Calculated properties

When an ordered monolayer of the thiol C11H24S (R-SH → RS* + H*, R = undecyl, H* on a surface anion) on unmodified HfO2(001) in the monoclinic phase (packing density 3.79 molecules/nm², 1 per supercell) is calculated with optB88-vdW on rev-vdW-DF2 geometries (remark: this kind of calculation missed its lab check; such changes were mostly too negative), the coating-induced work function change Δφ from the vacuum level shift under flat-band conditions is -1.28 eV.
When an ordered monolayer of the carboxylic acid C12H24O2 (R-COOH → RCOO* + ½ H2, R = undecyl) on adsorbate-free Cu(100) surface (packing density 5.26 molecules/nm², 2 per supercell) is calculated with r2SCAN+rVV10 on rev-vdW-DF2 geometries (remark: this kind of calculation missed its lab check; such changes were mostly too negative), the ΔΦ is -0.94 eV.